DFT results

With rev-vdW-DF2, we obtain for the reaction MoH(Cp)* → Mo(Cp)* + H* on Si-terminated tetragonal MoSi2(112) (remark: this method puts whole depositions too far uphill) a ΔE of reaction with adsorbates at infinite separation of -0.82 eV.

Calculations on the reaction OCHNCHO* + O* → OCHNCO* + OH* on the Cu(111) surface with r²SCAN+rVV10//rev-vdW-DF2 (remark: not checked against measurements) yield a ΔE of reaction with adsorbates at infinite separation of 0.36 eV.

Calculations on dissociation of adsorbed NH2 into NH* and H* on Si-terminated NiSi2(111) with RPBE//rev-vdW-DF2 (remark: not checked against measurements) yield a ΔE of reaction with adsorbates at infinite separation of 1.01 eV.

Calculations on the etch step (*Si)2SiBr2 → the surface without it + SiBr2(g) (SiBr2 leaving; once the site has reacted with 1 HBr) on (111) surface of silicon with one Br atop every top-layer Si atom (1.15 nm² cell) with r²SCAN+rVV10 (remark: this method missed its lab check on desorption; includes the strain of a crowded layer; other bonds change too) yield a net reaction energy after product desorption of 0.84 eV and a ΔE_des of the gaseous product of 0.47 eV.

With rev-vdW-DF2, we obtain for Ru(CH2CHCHCH2)(ads) → Ru(ads) + CH2CHCHCH2(ads) on Ru(0001) (remark: this method puts whole depositions too far uphill) a ΔE of reaction with adsorbates at infinite separation of -0.19 eV.

With optB88-vdW//r²SCAN+rVV10, we obtain for the reaction O-H* + Ru(tmm)(CO)3 → O-Ru(CO)3(tmm·H)* (Ru(tmm)(CO)3 = tricarbonyl(trimethylenemethane)ruthenium) on amorphous Si2N2O surface model with NH2, OH and NH groups at respective areal densities of 1.7, 3.4 and 3.4 nm⁻² (1.18 nm² cell) (remark: not checked against measurements; its edge-sharing tetrahedra may be unusually reactive; one patch of a glass that a learned potential made; the slab has a lower form) a final-state energy with products adsorbed, relative to reactants at infinite separation of -0.71 eV.

With optB88-vdW//r²SCAN+rVV10, we obtain for the reaction MoOF4 → MoOF3* + F* at a full inhibitor layer of (dimethylamino)trimethylsilane (bound by SiMe3(NMe2) + H* → SiC3H9* + C2H7N; 2.8 per nm²) on non-crystalline SiO2 with 4.1 surface OH groups per square nanometer (1.45 nm² cell) (remark: not checked against measurements; a product has no bond to the surface, and might desorb; one patch of a glass that a learned potential made; the slab has a lower form) a final-state energy with products adsorbed, relative to reactants at infinite separation of -0.64 eV.

Calculations on Br–H bond scission of HBr* to Br* + H* over the Al/Sc termination of Al3Sc(111) with rev-vdW-DF2 (remark: not checked against measurements) yield a ΔE of reaction with adsorbates at infinite separation of -1.89 eV.

Calculations on the loss of one O atom from adsorbed CH2CCHC(CH2)O to the Mo(111) surface, leaving CH2CCHCCH2* and O* with rev-vdW-DF2 (remark: not checked against measurements) yield a ΔE of reaction with adsorbates at infinite separation of -0.55 eV.

Calculations on the etch step PF3(g) → F (on 1 Zr) + PF2 (on 1 O and 2 Zr) (PF3 breaking its P-F bond) on pristine monoclinic ZrO2(-111) (1.33 nm² cell) with r²SCAN+rVV10 (remark: not checked against measurements) yield a product energy relative to the separated reactants of -1.50 eV.

Calculations on the reaction cyclo[CH2CH2CH2CHCH]* → cyclo[CH2CH2CHCHCH]* + H* on Si-terminated MnP-type RhSi(011) (axes b < a < c) with rev-vdW-DF2 (remark: not checked against measurements) yield a ΔE of reaction with adsorbates at infinite separation of -0.02 eV.

Calculations on the reaction Ir(hfac)(CO)2* → Ir(hfac)(CO)* + CO* on Ir(111) (hfac: hexafluoroacetylacetonate) with rev-vdW-DF2 (remark: this method puts whole depositions too far uphill) yield a ΔE of reaction with adsorbates at infinite separation of -0.17 eV.

Calculations on the surface reaction CH3CNCH3* → CH3NCCH2* + H* on the Si-terminated IrSi(011) surface (axes b < a < c) with r²SCAN+rVV10//rev-vdW-DF2 (remark: not checked against measurements) yield a ΔE of reaction with adsorbates at infinite separation of 0.14 eV.

Calculations on the reaction CCCH2CH(O)CC* → CCCH2CHO* + C2* on W(110) with r²SCAN+rVV10//rev-vdW-DF2 (remark: not checked against measurements) yield a ΔE of reaction with adsorbates at infinite separation of -0.41 eV.

With rev-vdW-DF2, we obtain for Al(CH3CH(CH2)CH3)F2* → AlF2* + CH3CH(CH2)CH3* on the Al-terminated Al3Ti(110) surface (remark: this method puts whole depositions too far uphill) a ΔE of reaction with adsorbates at infinite separation of 0.54 eV.

With rev-vdW-DF2//r²SCAN+rVV10, we obtain for the reaction H* + H* → H2(g) (recombinative desorption; both atoms leave one Ge atom) with both atoms from the first of two neighbouring top atoms that aren't dimerised (GeH-H and GeH-H) on H-terminated Ge(001)-(2×1) (2.56 nm² cell) (remark: not checked against measurements) an energy of reaction to the separated products of 0.57 eV and a ΔE_r to the adsorbed product state, prior to desorption of 0.73 eV.